Computed values

TiS₃ (titanium trisulfide), neutral S vacancy (VS) (3-fold site) in a sheet, 32-atom simulation cell
functional: HSE06
remark: doubtful
electron affinity: 4.8 eV

Mo₂S₃Se [Cm, No. 8], nanosheet, 2-layer slab
functional: LDA
remark: doubtful
electron affinity: 4.9 eV

HfTiO₄ (hafnium titanate) [P2/c, No. 13], (001) surface, 5.1 Å thick
functional: r2SCAN
electron affinity: 3.0 eV

fluorite CdF2 [Fm-3m], (111) surface, 9.5 Å film
functional: PBEsol
electron affinity: 5.3 eV
experimental value: CdF2 (fluorite, Fm-3m): electron affinity = 4 eV (single crystal, photoemission yield)

thortveitite-type magnesium pyroarsenate(110) surface [C2/m, No. 12], 10.3 Å thick
functional: HSE06
electron affinity: 4.0 eV

BiCdPSn(112̄0) surface [R3m, No. 160], 8.9 Å thick
functional: PBE
electron affinity: 4.2 eV

B2PN, sheet
functional: PBE
electron affinity: 3.2 eV

aragonite-type lead carbonate(010) surface, 10.3 Å thick
functional: PBE
electron affinity: 3.2 eV

CuPt-ordered GaInSb₂(112̄0) surface [R3m, No. 160], 11.4 Å thick
functional: PBE
electron affinity: 4.1 eV

HfPtSSe₃ [Pm, No. 6], nanosheet, 2-layer slab
functional: PBE+D3(BJ)
remark: doubtful
electron affinity: 4.7 eV

TiO2(B) [C2/m], (100) surface, 11.7 Å film
functional: PBEsol
electron affinity: 4.7 eV
experimental value: TiO2 (phase not stated): electron affinity = 4.1 eV (from conduction band minimum versus vacuum)

B2AsSb [P3m1], (11-20) surface, 7.1 Å film
functional: LAK
electron affinity: 4.1 eV

CdMgTe₃Zn(112̄0) surface [P3m1, No. 156], 9.1 Å thick
functional: HSE06@PBE
electron affinity: 3.4 eV

AlAs₂B₃P₂(010) surface [Cm, No. 8], 8.5 Å thick
functional: LDA
electron affinity: 4.9 eV

Sn2S3Se, sheet
functional: revPBE
electron affinity: 5.1 eV

Ge₂SSe, nanosheet
functional: rev-vdW-DF2
remark: doubtful: the k-points may have missed a band edge, or a crossing of bands
electron affinity: 3.4 eV

O₃PbSn₂ [Pmmn, No. 59], nanosheet, 1-layer
functional: rev-vdW-DF2
electron affinity: 2.5 eV

CoCl₂ (cobalt chloride), nanosheet
functional: optB86b-vdW
electron affinity: 6.2 eV

BiSbSe₄Sn [R3m, No. 160], nanosheet, 2-layer slab
functional: rev-vdW-DF2
remark: doubtful
electron affinity: 5.3 eV

Al2TeSe, sheet
functional: HSE06@PBE
electron affinity: 3.4 eV

TeSe [C2], (100) surface, 5.6 Å film
functional: PBE
electron affinity: 5.1 eV

As₃In₅Sb₂(100) surface [I4̄m2, No. 119], 6.7 Å thick
functional: PBEsol
electron affinity: 4.5 eV

theta-alumina(100) surface [C2/m, No. 12], 17.4 Å thick
functional: PBE+D4
electron affinity: 2.5 eV
experimental value: Al2O3 (phase not stated): electron affinity = 1 eV

cooperite (platinum(II) sulfide), (101) surface, 12.1 Å thick
functional: WC
electron affinity: 5.0 eV